r²SCAN+rVV10 gives ZrS2 in P-3m1 (1T, uniaxial stress, tensile along [0001], other stress components fully relaxed) an interatomic distance of the most elongated Zr-S neighbor pair at 10% strain in tension of 2.568 Å, an interatomic distance of the most elongated Zr-S neighbor pair at 12.5% strain in tension of 2.568 Å and an interatomic distance of the most elongated Zr-S neighbor pair at 15% strain in tension of 2.568 Å.